{"compound": "TaPd4Au3", "space_group": "C2/m", "method": "r²SCAN", "plasma frequency [eV]": 3.72, "Fermi velocity v_F (rms) [×10⁵ m/s]": 4.13, "interconnect figure of merit ρλ [×10⁻¹⁶ Ω m²]": 15.9, "minimum unscreened plasma frequency [eV]": 3.12, "maximum plasma energy ħω_p [eV]": 4.34, "ρλ product along the best axis [×10⁻¹⁶ Ω m²]": 12.1}
{"compound": "SrRhPdGa2", "space_group": "I-4m2", "method": "r²SCAN", "plasma frequency [eV]": 4.53, "Fermi velocity v_F (rms) [×10⁵ m/s]": 6.27, "interconnect figure of merit ρλ [×10⁻¹⁶ Ω m²]": 16.6, "minimum unscreened plasma frequency [eV]": 4.03, "maximum plasma energy ħω_p [eV]": 5.41, "ρλ product along the best axis [×10⁻¹⁶ Ω m²]": 13.0}
{"compound": "Mn2Ga5", "space_group": "P4/mbm", "method": "r²SCAN", "plasma frequency [eV]": 3.49, "Fermi velocity v_F (rms) [×10⁵ m/s]": 4.43, "interconnect figure of merit ρλ [×10⁻¹⁶ Ω m²]": 20.5, "minimum unscreened plasma frequency [eV]": 3.25, "maximum plasma energy ħω_p [eV]": 3.92, "ρλ product along the best axis [×10⁻¹⁶ Ω m²]": 15.7}
{"compound": "YMn2GeN", "space_group": "Cmcm", "method": "r²SCAN", "plasma frequency [eV]": 2.24, "Fermi velocity v_F (rms) [×10⁵ m/s]": 2.60, "interconnect figure of merit ρλ [×10⁻¹⁶ Ω m²]": 28.7, "minimum unscreened plasma frequency [eV]": 0.54, "maximum plasma energy ħω_p [eV]": 2.77, "ρλ product along the best axis [×10⁻¹⁶ Ω m²]": 18.1}
{"compound": "LaPd4In6", "space_group": "I-42m", "method": "r²SCAN", "plasma frequency [eV]": 2.93, "Fermi velocity v_F (rms) [×10⁵ m/s]": 4.67, "interconnect figure of merit ρλ [×10⁻¹⁶ Ω m²]": 29.1, "minimum unscreened plasma frequency [eV]": 2.53, "maximum plasma energy ħω_p [eV]": 3.11, "ρλ product along the best axis [×10⁻¹⁶ Ω m²]": 26.2}
{"compound": "Y3AuSn3", "space_group": "C2/m", "method": "r²SCAN", "plasma frequency [eV]": 2.05, "Fermi velocity v_F (rms) [×10⁵ m/s]": 3.23, "interconnect figure of merit ρλ [×10⁻¹⁶ Ω m²]": 40.7, "minimum unscreened plasma frequency [eV]": 1.73, "maximum plasma energy ħω_p [eV]": 2.44, "ρλ product along the best axis [×10⁻¹⁶ Ω m²]": 26.3}
{"compound": "Sr4TlSn3", "space_group": "Pmm2", "method": "r²SCAN", "plasma frequency [eV]": 2.17, "Fermi velocity v_F (rms) [×10⁵ m/s]": 4.96, "interconnect figure of merit ρλ [×10⁻¹⁶ Ω m²]": 55.5, "minimum unscreened plasma frequency [eV]": 0.68, "maximum plasma energy ħω_p [eV]": 3.13, "ρλ product along the best axis [×10⁻¹⁶ Ω m²]": 27.8}
{"compound": "Ca4Ni3In16", "space_group": "P4/mmm", "method": "r²SCAN", "plasma frequency [eV]": 3.24, "Fermi velocity v_F (rms) [×10⁵ m/s]": 4.94, "interconnect figure of merit ρλ [×10⁻¹⁶ Ω m²]": 25.3, "minimum unscreened plasma frequency [eV]": 3.05, "maximum plasma energy ħω_p [eV]": 3.33, "ρλ product along the best axis [×10⁻¹⁶ Ω m²]": 24.5}
{"compound": "BaAu6Al", "space_group": "R-3m", "method": "r²SCAN", "plasma frequency [eV]": 4.37, "Fermi velocity v_F (rms) [×10⁵ m/s]": 8.67, "interconnect figure of merit ρλ [×10⁻¹⁶ Ω m²]": 23.7, "minimum unscreened plasma frequency [eV]": 2.27, "maximum plasma energy ħω_p [eV]": 5.10, "ρλ product along the best axis [×10⁻¹⁶ Ω m²]": 17.5}
{"compound": "YRh3Cu2", "space_group": "P6/mmm", "method": "r²SCAN", "plasma frequency [eV]": 3.72, "Fermi velocity v_F (rms) [×10⁵ m/s]": 3.14, "interconnect figure of merit ρλ [×10⁻¹⁶ Ω m²]": 12.3, "minimum unscreened plasma frequency [eV]": 3.62, "maximum plasma energy ħω_p [eV]": 3.90, "ρλ product along the best axis [×10⁻¹⁶ Ω m²]": 10.6}
{"compound": "PrAuIn", "space_group": "P-62m", "method": "r²SCAN", "plasma frequency [eV]": 3.07, "Fermi velocity v_F (rms) [×10⁵ m/s]": 4.30, "interconnect figure of merit ρλ [×10⁻¹⁶ Ω m²]": 23.6, "minimum unscreened plasma frequency [eV]": 2.22, "maximum plasma energy ħω_p [eV]": 4.30, "ρλ product along the best axis [×10⁻¹⁶ Ω m²]": 12.6}
{"compound": "Nb12AuSn3", "space_group": "Pmmm", "method": "r²SCAN", "plasma frequency [eV]": 2.32, "Fermi velocity v_F (rms) [×10⁵ m/s]": 1.72, "interconnect figure of merit ρλ [×10⁻¹⁶ Ω m²]": 17.4, "minimum unscreened plasma frequency [eV]": 1.96, "maximum plasma energy ħω_p [eV]": 2.58, "ρλ product along the best axis [×10⁻¹⁶ Ω m²]": 15.0}
{"compound": "TiPd4Zn2Ga", "space_group": "P4/mmm", "method": "r²SCAN", "plasma frequency [eV]": 4.91, "Fermi velocity v_F (rms) [×10⁵ m/s]": 5.42, "interconnect figure of merit ρλ [×10⁻¹⁶ Ω m²]": 11.7, "minimum unscreened plasma frequency [eV]": 3.50, "maximum plasma energy ħω_p [eV]": 5.48, "ρλ product along the best axis [×10⁻¹⁶ Ω m²]": 9.52}
{"compound": "Mn3FeIr4", "space_group": "Pmmm", "method": "r²SCAN", "plasma frequency [eV]": 4.48, "Fermi velocity v_F (rms) [×10⁵ m/s]": 3.94, "interconnect figure of merit ρλ [×10⁻¹⁶ Ω m²]": 10.9, "minimum unscreened plasma frequency [eV]": 3.95, "maximum plasma energy ħω_p [eV]": 4.76, "ρλ product along the best axis [×10⁻¹⁶ Ω m²]": 9.69}
{"compound": "LaZn2", "space_group": "Fd-3m", "method": "r²SCAN", "plasma frequency [eV]": 4.45, "Fermi velocity v_F (rms) [×10⁵ m/s]": 6.19, "interconnect figure of merit ρλ [×10⁻¹⁶ Ω m²]": 15.8}
{"compound": "La2Ni2Zn", "space_group": "Immm", "method": "r²SCAN", "plasma frequency [eV]": 3.40, "Fermi velocity v_F (rms) [×10⁵ m/s]": 3.37, "interconnect figure of merit ρλ [×10⁻¹⁶ Ω m²]": 16.1, "minimum unscreened plasma frequency [eV]": 2.66, "maximum plasma energy ħω_p [eV]": 3.98, "ρλ product along the best axis [×10⁻¹⁶ Ω m²]": 12.7}